Calculated properties

compound, symmetry, case, functional, remark, result
CoMoTiHf, F-43m, "neutral molybdenum antisite on the hafnium site, simulation box of 32 atoms", optB86b-vdW, doubtful, density of states within about 0.4 eV of the Fermi energy 0.829 states/eV per atom
Sn2PtS4Se2, -, "neutral S vacancy (site 2 of 4) in a sheet, 27-atom cell", r2SCAN, doubtful, electron affinity χ 4.88 eV
Pt2S3, R-3m, "Rh substituting for Pt (3-fold site), 1 in 12", LDA, -, density of states within about 0.4 eV of the Fermi energy 0.259 states/eV per atom
Sn2Pt3SeS9, Cm, "freestanding sheet, 1-layer", r²SCAN+D3(BJ), -, cleaving energy 0.35 J/m^2
ordered Cd0.625Hg0.25Zn0.125S, P1, "neutral mercury antisite on the cadmium site (site 4 of 5), simulation box of 32 atoms", HISS, -, calculated largest gap near EF 2.087 eV; calculated electronic gap between occupied and empty levels 2.087 eV
CdV2Br6, -, freestanding sheet, vdW-DF-cx, -, valence band maximum below the vacuum level 4.57 eV
Zr4CoPt, I422, "(100) surface, 13.0 Å film", r2SCAN, -, mean nearest-neighbor separation 2.652 Å; separation of the film's two opposite outermost atomic planes 11.59 Å; minimum distance between any two atoms 2.460 Å
Ga5InP6, P-4m2, "neutral copper in an interstitial position, simulation box of 24 atoms", r2SCAN, -, largest host-atom relaxation distance 0.095 Å
AgCaGe2, P21/m, -, r²SCAN+SOC, -, density of states within about 0.2 eV of the Fermi energy 0.240 states/eV per atom
WNb2Se2Te4, P3m1, "neutral tungsten antisite on the tellurium site (site 4 of 4), 36-atom cell, μi = μi(pure element)", r2SCAN, doubtful: it includes the strain energy of another functional's geometry, defect formation energy 3.41 eV
AlNi2Ta, -, "film with its surfaces parallel to the (110) planes, thickness ~13 Å, Co replacing the outermost Ni atoms", PBEsol, -, mean nearest-neighbor separation 2.493 Å; out-of-plane distance between the outermost atoms 10.60 Å; substituent–host NN distance in the slab 2.395 Å
A15 Mo3Ge, Pm-3n, "Zn substituting for Ge, 1 in 8", optB88-vdW, -, density of states within about 0.4 eV of the Fermi energy 0.509 states/eV per atom
LiCO2, P21/c, -, AM05, -, calculated largest gap near EF 3.877 eV; calculated electronic gap between occupied and empty levels 3.877 eV
Cu3AsS4, P-43m, "indium substitutional on copper, 1 in every 12 substituted", LDA, -, density of states within about 0.4 eV of the Fermi energy 0.361 states/eV per atom
Cr3TiC2N2, C2/m, -, HSE06, -, density of states within about 0.4 eV of the Fermi energy 0.216 states/eV per atom
V2Bi4O11, P-1, "magnesium substitutional on bismuth (site 2 of 2), 1 in every 8 substituted", LDA, -, net spin magnetization integrated over the cell 1 μ_B; highest spin moment of any atom 0.198 μ_B